Task: estimate the LAK on r2SCAN geometries result for an O atom (bonded to 2 In and 1 Ga at 1.84 to 2.25 Å) in indium gallium oxide (amorphous, 1 In per 1 Ga) (defect-free, quenched sample 4) (remark: such values missed their lab check; a learned potential made the glass).
Answer: oxygen-17 quadrupolar coupling C_Q 5.18 MHz

Task: estimate the LAK on r2SCAN geometries result for an O atom (bonded to 3 Ga; 3.43 Å from the defect) at an O vacancy holding two H (charge +2; as one H on metal and a hydroxyl; the missing O was bonded to 3 Ga; nearest metals Ga at 1.8 Å, Ga at 1.9 Å, Ga at 2.2 Å, Ga at 2.8 Å and Ga at 2.9 Å) in amorphous Ga₂O₃ (remark: such values missed their lab check; a learned potential made the glass).
Answer: oxygen-17 quadrupolar coupling C_Q 4.85 MHz

Q: What does r2SCAN give for an O atom (bonded to 1 In and 2 Ga; 2.41 Å from the defect) at interstitial H (charge -1; as H on metal; nearest metals In at 1.7 Å, In at 2.1 Å, Zn at 2.9 Å, Ga at 3.0 Å and In at 3.1 Å) in a-In–Ga–Zn–O with cation ratio In:Ga:Zn = 4:2:3 (remark: such values missed their lab check; a learned potential made the glass; usually not the lowest form at this charge)?
A: The oxygen-17 quadrupolar coupling C_Q is 4.30 MHz and the asymmetry η_Q of the quadrupole coupling tensor is 0.15.

Q: What does r2SCAN with semicore states give for an O atom (bonded to 3 In at 2.02 to 2.11 Å) in a-In–Ga–Zn–O with cation ratio In:Ga:Zn = 2:1:1 (defect-free, quenched sample 7) (remark: such values missed their lab check; a learned potential made the glass)?
A: The oxygen-17 quadrupolar coupling C_Q is 4.99 MHz.

Task: estimate the HSE06 on r2SCAN geometries result for an O atom (bonded to 2 In, 1 Ga and 1 Zn; 3.63 Å from the defect) at an O vacancy (charge 0; the missing O was bonded to 1 In, 1 Ga and 2 Zn; nearest metals In at 1.5 Å, Ga at 1.8 Å, Zn at 2.2 Å, Zn at 2.7 Å and Ga at 3.5 Å) in amorphous InGaZnO4 (cooled at 3 K/ps) (remark: such values missed their lab check; a learned potential made the glass; includes a lasting rearrangement of the glass).
Answer: oxygen-17 quadrupolar coupling C_Q 4.07 MHz

Task: estimate the LAK on r2SCAN geometries result for an O atom (bonded to 1 In and 3 Ga at 1.87 to 2.62 Å) in a-In–Ga–Zn–O with cation ratio In:Ga:Zn = 1:4:1 (defect-free, quenched sample 2) (remark: such values missed their lab check; a learned potential made the glass).
Answer: oxygen-17 quadrupolar coupling C_Q 4.02 MHz

Q: What does LAK on r2SCAN geometries give for an O atom (bonded to 3 In and 1 Zn; 3.78 Å from the defect) at interstitial H (charge -1; as a hydroxyl; nearest metals Zn at 2.4 Å, Zn at 2.5 Å, In at 2.5 Å, In at 2.6 Å and In at 2.7 Å) in amorphous In-Zn oxide (In:Zn = 1:1) (remark: such values missed their lab check; a learned potential made the glass; it may ionize in a larger cell; metals trap two of the electrons, and in HSE06 such forms are almost never as stable as charge +1; includes a lasting rearrangement of the glass)?
A: The oxygen-17 quadrupolar coupling C_Q is 1.73 MHz.

Task: estimate the r2SCAN result for an O atom (bonded to 2 In and 1 Ga; 2.76 Å from the defect) at interstitial H (charge +1; as a hydroxyl; nearest metals Zn at 2.2 Å, Ga at 2.5 Å, In at 2.7 Å, In at 2.7 Å and In at 2.7 Å) in amorphous In-Ga-Zn oxide (In:Ga:Zn = 5:1:3) (remark: such values missed their lab check; a learned potential made the glass; the structure isn't a minimum in HSE06).
Answer: oxygen-17 quadrupolar coupling C_Q 5.43 MHz and asymmetry η_Q of the quadrupole coupling tensor 0.59

Task: estimate the r2SCAN result for an O atom (bonded to 2 In and 2 Zn; 3.32 Å from the defect) at an O vacancy holding one H (charge +1; as H on metal; the missing O was bonded to 3 In and 1 Ga; nearest metals In at 2.0 Å, In at 2.2 Å, In at 2.3 Å, Ga at 2.8 Å and Zn at 3.2 Å) in a-In–Ga–Zn–O with cation ratio In:Ga:Zn = 3:1:2 (remark: such values missed their lab check; a learned potential made the glass; the sign means little, as η is near 1).
Answer: oxygen-17 quadrupolar coupling C_Q 2.58 MHz and asymmetry η_Q of the quadrupole coupling tensor 0.93

Q: What does HSE06 on r2SCAN geometries give for an O atom (bonded to 4 In; 2.71 Å from the defect) at an O vacancy holding one H (charge +1; as H on metal; the missing O was bonded to 4 In; nearest metals In at 2.1 Å, In at 2.2 Å, In at 2.6 Å, In at 3.0 Å and In at 3.5 Å) in indium zinc oxide (amorphous, 2 In per 1 Zn) (remark: such values missed their lab check; a learned potential made the glass)?
A: The oxygen-17 quadrupolar coupling C_Q is -2.29 MHz.

Q: What does LAK on r2SCAN geometries give for an O atom (bonded to 1 In and 2 Ga; 3.45 Å from the defect) at an O vacancy holding one H (charge +1; as H on metal; the missing O was bonded to 2 In and 2 Ga; nearest metals Ga at 1.8 Å, Ga at 2.2 Å, In at 2.3 Å, In at 2.7 Å and Ga at 3.5 Å) in indium gallium oxide (amorphous, 1 In per 2 Ga) (remark: such values missed their lab check; a learned potential made the glass; includes a lasting rearrangement of the glass)?
A: The oxygen-17 quadrupolar coupling C_Q is 5.29 MHz.

Q: What does HSE06 on r2SCAN geometries give for an O atom (bonded to 2 In, 1 Ga and 1 Zn; 3.80 Å from the defect) at an O vacancy (charge 0; the missing O was bonded to 1 In, 1 Ga and 1 Zn; nearest metals Zn at 1.5 Å, Ga at 1.6 Å, In at 2.5 Å, Ga at 3.1 Å and Ga at 3.1 Å) in a-In–Ga–Zn–O with cation ratio In:Ga:Zn = 1:3:2 (remark: such values missed their lab check; a learned potential made the glass; the sign means little, as η is near 1)?
A: The oxygen-17 quadrupolar coupling C_Q is -3.07 MHz.

Task: estimate the r2SCAN with semicore states result for an O atom (bonded to 1 Ga and 3 Zn at 1.91 to 1.98 Å) in amorphous Ga-Zn oxide (Ga:Zn = 1:1) (defect-free, quenched sample 1) (remark: such values missed their lab check; a learned potential made the glass).
Answer: oxygen-17 quadrupolar coupling C_Q 1.84 MHz

Q: What does HSE06 on r2SCAN geometries give for an O atom (bonded to 3 Ga; to 2 Ga without the defect; 3.06 Å from the defect) at an O vacancy holding one H (charge -1; as H on metal; the missing O was bonded to 3 Ga; nearest metals Ga at 1.5 Å, Ga at 1.7 Å, Ga at 2.1 Å, Ga at 3.2 Å and Ga at 3.4 Å) in amorphous Ga-Zn oxide (Ga:Zn = 5:1) (remark: such values missed their lab check; a learned potential made the glass; metals trap two of the electrons, and in HSE06 such forms are almost never as stable as charge +1)?
A: The oxygen-17 quadrupolar coupling C_Q is 5.90 MHz.

Q: What does LAK on r2SCAN geometries give for an O atom (bonded to 3 In and 1 Ga; 3.37 Å from the defect) at interstitial H (charge -1; as H on metal; nearest metals In at 2.0 Å, In at 2.0 Å, In at 2.8 Å, In at 2.9 Å and In at 3.0 Å) in a-In–Ga–Zn–O with cation ratio In:Ga:Zn = 3:1:1 (remark: such values missed their lab check; a learned potential made the glass; usually not the lowest form at this charge; includes a lasting rearrangement of the glass)?
A: The oxygen-17 quadrupolar coupling C_Q is 2.31 MHz.

Q: What does r2SCAN give for an O atom (bonded to 2 In, 1 Ga and 1 Zn at 1.89 to 2.32 Å) in a-In–Ga–Zn–O with cation ratio In:Ga:Zn = 1:2:1 (defect-free, quenched sample 4) (remark: such values missed their lab check; a learned potential made the glass)?
A: The oxygen-17 quadrupolar coupling C_Q is -3.84 MHz and the asymmetry η_Q of the quadrupole coupling tensor is 0.53.

Q: What does r2SCAN give for an O atom (bonded to 4 In; 2.93 Å from the defect) at interstitial H (charge -1; as a hydroxyl; nearest metals Zn at 2.3 Å, Ga at 2.4 Å, In at 2.6 Å, In at 2.6 Å and In at 2.9 Å) in amorphous In-Ga-Zn oxide (In:Ga:Zn = 10:1:1) (remark: such values missed their lab check; a learned potential made the glass; it may ionize in a larger cell; metals trap two of the electrons, and in HSE06 such forms are almost never as stable as charge +1; includes a lasting rearrangement of the glass)?
A: The oxygen-17 quadrupolar coupling C_Q is -1.69 MHz and the asymmetry η_Q of the quadrupole coupling tensor is 0.36.

Task: estimate the HSE06 on r2SCAN geometries result for an O atom (bonded to 2 Ga and 2 Zn; 3.55 Å from the defect) at an O vacancy holding one H (charge +1; as H on metal; the missing O was bonded to 1 Ga and 3 Zn; nearest metals Ga at 1.8 Å, Zn at 1.9 Å, Zn at 2.4 Å, Zn at 3.0 Å and Zn at 3.2 Å) in gallium zinc oxide (amorphous, 1 Ga per 2 Zn) (remark: such values missed their lab check; a learned potential made the glass).
Answer: oxygen-17 quadrupolar coupling C_Q 3.79 MHz

Q: What does HSE06 on r2SCAN geometries give for an O atom (bonded to 1 Ga and 3 Zn at 1.85 to 2.07 Å) in a-In–Ga–Zn–O with cation ratio In:Ga:Zn = 1:1:4 (defect-free, quenched sample 1) (remark: such values missed their lab check; a learned potential made the glass)?
A: The oxygen-17 quadrupolar coupling C_Q is -2.54 MHz.

Task: estimate the r2SCAN with semicore states result for an O atom (bonded to 1 In and 3 Zn at 1.91 to 2.15 Å) in indium zinc oxide (amorphous, 1 In per 3 Zn) (defect-free, quenched sample 1) (remark: such values missed their lab check; a learned potential made the glass).
Answer: oxygen-17 quadrupolar coupling C_Q 2.78 MHz

Task: estimate the HSE06 on r2SCAN geometries result for an O atom (bonded to 1 In, 2 Ga and 1 Zn at 1.86 to 2.49 Å) in amorphous In-Ga-Zn oxide (In:Ga:Zn = 2:3:1) (defect-free, quenched sample 1) (remark: such values missed their lab check; a learned potential made the glass).
Answer: oxygen-17 quadrupolar coupling C_Q 3.30 MHz

Task: estimate the r2SCAN result for an O atom (bonded to 2 In and 1 Ga; 3.29 Å from the defect) at an O vacancy (charge +2; the missing O was bonded to 1 In, 1 Ga and 2 Zn; nearest metals Zn at 2.4 Å, Zn at 2.4 Å, Ga at 2.6 Å, Zn at 3.3 Å and Ga at 3.4 Å) in amorphous In-Ga-Zn oxide (In:Ga:Zn = 1:1:2) (remark: such values missed their lab check; a learned potential made the glass; includes a lasting rearrangement of the glass; the sign means little, as η is near 1).
Answer: oxygen-17 quadrupolar coupling C_Q 3.95 MHz and asymmetry η_Q of the quadrupole coupling tensor 0.95

Q: What does HSE06 on r2SCAN geometries give for an O atom (bonded to 2 In and 1 Ga; 1.50 Å from the defect) at interstitial H (charge +1; as a hydroxyl; nearest metals Ga at 2.4 Å, In at 2.5 Å, Ga at 2.5 Å, In at 2.5 Å and In at 2.6 Å) in amorphous In-Ga oxide (In:Ga = 3:1) (remark: such values missed their lab check; a learned potential made the glass; the structure isn't a minimum in HSE06)?
A: The oxygen-17 quadrupolar coupling C_Q is 3.39 MHz.

Q: What does HSE06 on r2SCAN geometries give for an O atom (bonded to 2 In, 1 Ga and 1 Zn; 3.16 Å from the defect) at an O vacancy holding one H (charge +1; as H on metal; the missing O was bonded to 3 In and 1 Ga; nearest metals Ga at 1.9 Å, In at 2.2 Å, In at 2.4 Å, In at 2.5 Å and Ga at 3.4 Å) in a-In–Ga–Zn–O with cation ratio In:Ga:Zn = 2:1:2 (remark: such values missed their lab check; a learned potential made the glass)?
A: The oxygen-17 quadrupolar coupling C_Q is 2.83 MHz.